First-principles data

When the reaction hfac* → CHC(CF3)O* + CF3CO* on Ru(0001) (hfac: hexafluoroacetylacetonate) is calculated with rev-vdW-DF2, the C-C distance in the transition state (breaking bond) is 1.85 Å, the magnitude of the transition state's imaginary frequency (rigid slab) is 342 cm-1, the net Bader charge on the adsorbate in the transition state is -1.31 e and the zero-point correction to the forward barrier is -0.09 eV.